CuLi2SbS4 [I-42m] | r²SCAN+rVV10 | calculated lowest direct bandgap: 1.11 eV
CCdTS [I-4] | HSE | calculated lowest direct bandgap: 1.07 eV | calculated E_g (with SOC): 1.06 eV [experimental value: Cu2CdSnS4 (stannite, I-42m): band gap = 1.24 eV (300 K, direct, average or recommended value); Cu2CdSnS4 (tetragonal, I-42m): band gap = 1.4 eV]
Al2ZnP2S [Pmn21] | HSE | calculated lowest direct bandgap: 2.60 eV
Li2In2GeSe6 [Cc] | HSE | calculated lowest direct bandgap: 2.14 eV | calculated E_g (with SOC): 2.06 eV [experimental value: band gap = 2.3 eV]